CaY3Ni8 [Cm], Co substituting for Ni (site 3 of 4), 1 in 24
functional: r2SCAN meta-GGA
lattice constant a: 8.698 Å
lattice constant b: 5.055 Å
lattice constant c: 8.738 Å
mean distance from the doped site to its 6 nearest neighbours: 2.499 Å
change in volume per atom: 0.360 %

MgRh2Pt [P4/mmm]
functional: r2SCAN meta-GGA
lattice constant a: 3.867 Å
lattice constant c: 3.882 Å

monoclinic caesium carbonate (Cs2CO3) [P21/c]
functional: DFT (PBEsol)
lattice constant a: 6.113 Å
lattice constant b: 10.32 Å
lattice constant c: 8.001 Å
β of the conventional cell: 96.08 °

monoclinic CaLaN4 [C2]
functional: r2SCAN meta-GGA
lattice constant a: 6.503 Å
lattice constant b: 4.056 Å
lattice constant c: 6.517 Å